{"formula": "monoclinic La3 O4 Sc1 Se4", "sg": "C2", "xc": "HSE06", "remark": "doubtful: the cell and its end members may not have kept one structure", "energy of mixing ΔE_mix (reference states: ScSeO and LaSeO, both in space group Cmce) [meV/atom]": 25.45}